Q: What does PBE+D3(BJ) give for the (010) surface plane of ordered Cd0.2Hg0.8Se0.8Te0.2 (Imm2) (4.5 Å film) (remark: doubtful: it includes the strain energy of another functional's geometry)?
A: The E_surf is 0.27 J/m2.

Task: estimate the DFT-LDA result for the (11-20) surface plane of PbAl2HfO6 (P-3m1) (7.0 Å film) (remark: doubtful: it includes the strain energy of another functional's geometry).
Answer: E_surf 0.84 J/m2

Q: What does PET-MAD-S 1.6 (machine-learned potential) give for the (11-20) surface plane of ScTaC2 (R-3m) (6.3 Å film)?
A: The E_surf is 3.15 J/m2.

Q: What does SCAN give for the (001) surface plane of orthorhombic PtGe (12.3 Å film) (remark: doubtful: it includes the strain energy of another functional's geometry)?
A: The E_surf is 1.33 J/m2.

Q: What does revPBE give for the (100) surface plane of ordered Si0.5Ge0.5O2 (Cmmm) (12.3 Å film) (remark: doubtful: it includes the strain energy of another functional's geometry)?
A: The E_surf is 0.92 J/m2.

Task: estimate the GGA-PBEsol result for the (110) surface plane of elpasolite (K2NaAlF6) (11.5 Å film).
Answer: E_surf 0.50 J/m2

Q: What does GGA-PBE give for the (001) surface plane of FeB (Pnma) (4.0 Å film) (remark: doubtful: it includes the strain energy of another functional's geometry)?
A: The E_surf is 2.63 J/m2.

Task: estimate the GGA-PBE result for the (11-20) surface plane of ordered Cd0.5Zn0.5Se0.5Te0.5 (R3m) (6.6 Å film).
Answer: E_surf 0.27 J/m2

Task: estimate the SevenNet-0 (machine-learned potential) result for the (100) surface plane of RuCoSi2 (P21) (9.2 Å film).
Answer: E_surf 1.89 J/m2

Task: estimate the SevenNet-l3i5 (machine-learned potential) result for the (010) surface of GeSiN2O (Cc) (8.5 Å film).
Answer: E_surf 1.84 J/m2

Q: What does PET-MAD-S 1.6 (machine-learned potential) give for the (110) surface plane of zinc-blende InAs (F-43m) (10.9 Å film)?
A: The E_surf is 0.57 J/m2.
As measured, it has a surface energy of 0.43 J/m² (single crystal, (110) face, indentation).

Q: What does SevenNet-l3i5 (machine-learned potential) give for the (001) surface plane of MnP-type PdSi (9.1 Å film)?
A: The E_surf is 1.21 J/m2.

Task: estimate the PBE+D3(BJ) result for the (010) surface plane of InAl2Sb3 (Imm2) (6.7 Å film) (remark: doubtful: it includes the strain energy of another functional's geometry).
Answer: E_surf 0.75 J/m2

Task: estimate the GGA-PBE result for the (100) surface plane of ordered Zr0.5Ti0.5Si (Pmn21) (7.4 Å film) (remark: doubtful: it includes the strain energy of another functional's geometry).
Answer: E_surf 1.84 J/m2

Task: estimate the rSCAN result for the (010) surface plane of PtF4 (Fdd2) (9.6 Å film) (remark: doubtful: it includes the strain energy of another functional's geometry).
Answer: E_surf 1.29 J/m2

Q: What does optB88-vdW give for the (11-20) surface plane of L11 NiCu (R-3m) (3.7 Å film)?
A: The E_surf is 2.56 J/m2.